When a free-standing (010) slab of monoclinic (P21/c) ZrO2 with 6 cation layers (after replacement of 1 O with 1 NH per 27 Å² on each of the two surfaces) is calculated with one-shot HSE06 on r2SCAN+rVV10 orbitals and geometries (remark: not checked against measurements; sensitive to the arrangement of H), the change in ionization potential relative to the bare film (from the bulk VBM, averaged over both surfaces) is -1.08 eV.
When a free-standing (100) slab of polar orthorhombic (Pca21) Hf0.5Zr0.5O2 with 6 cation layers (spontaneous polarization along c, Hf/Zr/Hf/Zr plane sequence, top and bottom surfaces each with 1 HF added per 26 Å²) is calculated with one-shot HSE06 on r2SCAN+rVV10 orbitals and geometries (remark: not checked against measurements; sensitive to the arrangement of H), the change in ionization potential relative to the bare film (from the bulk VBM, averaged over both surfaces) is 0.13 eV.
When a free-standing (111) slab of monoclinic (P21/c) HfO2 with 5 cation layers (3 HCl adsorbed on each surface per 49 Å² cell) is calculated with one-shot HSE06 on r2SCAN+rVV10 orbitals and geometries (remark: not checked against measurements; sensitive to the arrangement of H), the change in ionization potential relative to the bare film (from the bulk VBM, averaged over both surfaces) is 0.89 eV.